1. the reaction SiH2Cl2* → SiHCl2* + H* on Ru/Si-terminated CsCl-type RuSi(110): harmonic transition-state theory on RPBE//rev-vdW-DF2 (remark: it probably has a faster way to split) log10 of the forward rate coefficient in s⁻¹ at 200 °C 10.4, log10 of the forward rate coefficient in s⁻¹ at 300 °C 10.9, log10 of the forward rate coefficient in s⁻¹ at 400 °C 11.3, log10 of the reverse rate constant in s⁻¹ at 300 °C, per site at unit coverages 10.1, log10 of the probability of reaction per surface impingement from the gas at 300 °C 0.0
2. the gas-phase ion-pair formation e⁻ + AsCl2(NEtMe) → AsCl(NEtMe)⁺ + Cl⁻ + e⁻: r2SCAN-D4//ωB97X-D3(BJ) (remark: not checked against measurements) thermochemical onset at 0 K 6.43 eV
3. gas-phase dissociative ionization e⁻ + EtCOOH → CH3CHC(O)OH⁺ + H + 2 e⁻, parent molecule: propionic acid: B2GP-PLYP-D3(BJ)//ωB97X-D3(BJ) (remark: this method's mean absolute error is over its lab check's limit) thermochemical onset at 0 K 12.37 eV
4. free-standing (010) slab of polar orthorhombic (Pca21) ZrO2 with 6 cation layers, polarization along c, NH3 adsorbed on both sides, 2 per side per 27 Å² surface cell: r2SCAN on r2SCAN+rVV10 geometries (remark: not checked against measurements) E_surf (mean of both faces, relative to the crystal and free NH3 at 0 K) 0.73 J m⁻², E_rel w.r.t. monoclinic P21/c bulk and NH3(g) at 0 K 252.9 meV per cation, parent-crystal ΔE vs. bulk monoclinic (P21/c) 50.0 meV per cation, mean NH3 uptake energy per molecule, relative to the adsorbate-free film (negative if downhill) -0.950 eV
5. bilayer of WSSe (S-W-Se from the bottom) on MoSSe (S-Mo-Se from the bottom) in AbA AbA stacking, stacking listed bottom to top, anions in uppercase, layers strained to a common in-plane lattice constant: HSE06-D3(BJ) on r2SCAN+rVV10 geometries (remark: not checked against measurements; sensitive to the layer spacing, which this method didn't relax) relative energy with respect to AbA BcB stacking 131.63 meV per unit cell
6. fluorinated wurtzite ZnO(10-10), with 11.9 F per nm², reaction Zn* + 2 F* + Si(CH3)3(OCH3)(g) → Zn vacancy + ZnF(OCH3)(g) + SiF(CH3)3(g) at a top Zn atom (originally bonded to 4 F and 1 O), 1.34 nm² cell: rev-vdW-DF2//r2SCAN+rVV10 (remark: r2SCAN+rVV10 missed its lab check on which materials etch; the surface is metastable, as it has a lower form) overall reaction energy per atom removed 2.04 eV
7. (22-43) twin boundary in WC-type WC: r²SCAN smallest distance between two C atoms 1.42 angstrom, nearest-neighbour C–W spacing (minimum) 2.07 angstrom, smallest distance between two W atoms 2.53 angstrom
8. H-terminated Si(001)-(2×1) except at the reaction site, reaction SiH4(g) → SiH3* + H* (dissociative adsorption) at neighbouring atoms of two dimers in one row (bare Si and bare Si), surface cell area 2.36 nm²: rev-vdW-DF2//r2SCAN+rVV10 (remark: not checked against measurements) E_ads of the unreacted molecule (negative = bound) -0.29 eV, reaction energy from separated reactants to product -2.46 eV
9. wurtzite GaN, interstitial Zn, q = +2: HSE Zn–N distance (4th to 6th nearest N atoms) 2.54 angstrom, radial spring constant between zinc and the 4th to 6th closest nitrogen atoms -0.5 eV/Å²
10. Cu in Fm-3m, No. 225, Ru–Ru solute pair (both atoms on Cu lattice sites), supercell with 108 lattice sites: r²SCAN (remark: this method missed its lab check on indium's pairs in Cu and Ag; the interaction reaches far, so further shells and periodic images may matter) E_bind for the most energetically favourable geometry found (positive if bound) 0.313 eV
11. Si–N bond cleavage in Si(NH2)2F-NHSiH3 (silicon nitride cluster model) via acid hydrolysis with aqueous H3O⁺, 1 M etchant, 4 more waters treated explicitly, associative channel: PBE0-D3(BJ)/SMD//B3LYP-D4 (remark: this method missed its lab check; a structure keeps a stray imaginary mode) ΔG of the second intermediate vs. separated reactants (adduct, 25 °C) -26.9 kJ mol⁻¹
12. amorphous indium gallium zinc oxide with an atomic ratio of In:Ga:Zn = 4:2:3, Zn atom (bonded to 5 O at 1.96 to 2.16 Å), pristine, quenched model 4: HSE06 on r2SCAN geometries (remark: such values missed their lab check; a learned potential made the glass) ⁶⁷Zn C_Q -24.7 MHz
13. an isolated pair of neutral Li and Kr atoms, lowest electronic state found: scalar-relativistic r2SCAN relative energy E_rel of the second-lowest vs. the lowest electronic configuration found at 0.1 Å 0.56 eV, relative energy E_rel of the second-lowest vs. the lowest electronic configuration found at 0.2 Å 0.83 eV, relative energy E_rel of the second-lowest vs. the lowest electronic configuration found at 0.25 Å 0.64 eV, relative energy E_rel of the second-lowest vs. the lowest electronic configuration found at 0.3 Å 0.56 eV, relative energy E_rel of the second-lowest vs. the lowest electronic configuration found at 0.35 Å 0.66 eV, relative energy E_rel of the second-lowest vs. the lowest electronic configuration found at 0.4 Å 0.87 eV
14. gas-phase DEA reaction WH2Cl2 + e⁻ → WHCl2⁻ + H: CCSD(T)//ωB97X-D3(BJ) (remark: not checked against measurements) thermochemical onset at 0 K 1.05 eV
15. CH3CCH3 adsorbate on a Si/Ti-terminated (131) slab of C54-type TiSi2 (bulk axes a < b < c): rev-vdW-DF2 sum of net atomic Bader charges over the adsorbate -1.13 e, ΔΦ upon adsorption (1 adsorbate per 1.11 nm²) -0.53 eV, highest adsorbate normal-mode frequency (harmonic approximation) 2966 1/cm
16. amorphous indium gallium zinc oxide with an atomic ratio of In:Ga:Zn = 3:2:1, Zn atom (bonded to 4 O; 3.34 Å from the defect) at an O vacancy (charge 0; the missing O was bonded to 3 In and 1 Ga; nearest metals In at 1.4 Å, Ga at 2.1 Å, In at 2.3 Å, In at 2.6 Å and Zn at 3.3 Å): LAK on r2SCAN geometries (remark: such values missed their lab check; a learned potential made the glass; it may ionize in a larger cell) ⁶⁷Zn C_Q 24.5 MHz